Simulation summary

the Na-Cd-Sn compound Na<sub>2</sub>CdSn (space group P6<sub>3</sub>/mmc, No. 194) (crystal structure from r2SCAN) was studied in HSE06 hybrid DFT (remark: its Fermi surface is small, so slight doping could change this greatly), where its product of bulk resistivity and electron mean free path for current along a, with constant mean free path equals 353 ×10⁻¹⁶ Ω m², its resistivity–mean free path product for transport along c, constant-λ approximation equals 1410 ×10⁻¹⁶ Ω m² and its ρλ (constant λ, from direction-averaged σ) equals 470 ×10⁻¹⁶ Ω m².
a freestanding (100)-oriented film of TiO<sub>2</sub> in the α-PbO<sub>2</sub> structure (Pbcn, 10 cation layers thick) (orientation given in the axes of a 4.5 × 5.5 × 4.9 Å cell, both faces clean) was studied in r2SCAN+rVV10 (remark: not checked against measurements; the k-mesh can miss a band edge), where its ionisation energy (mean of both faces) equals 8.15 eV, its EA (average of both surfaces) equals 5.10 eV and its calculated bandgap (counting any surface states) equals 3.05 eV.
Within r2SCAN+rVV10, one Ar atom in porous organosilicate glass (SiCOH) with two methyl groups to three Si (modelled as Si27C18O45H54) (at one cell's lowest site, centred 2.88 Å from the nearest atom of the undisturbed glass, closest contact Ar to H 3.01 Å, at rest) (remark: the glass is a bond-switching model) is found to have a Bader charge on Ar of 0.00 e, a maximum atomic displacement of the glass of 0.17 Å and a host strain energy of 0.00 eV.
theta-CuAl<sub>2</sub> (monocrystalline with (111) top facet, current flow along [10-1], zero surface specularity) was studied in r2SCAN + a Boltzmann size-effect model (remark: not checked against measurements; its bulk resistivity comes from a calculation that missed its lab check), where its ρ(295 K) of a square wire, w = h = 5 nm equals 20.7 μΩ-cm, its ρ(295 K) of a square wire, w = h = 10 nm equals 12.9 μΩ-cm and its ρ(295 K) of a square wire, w = h = 20 nm equals 9.06 μΩ-cm.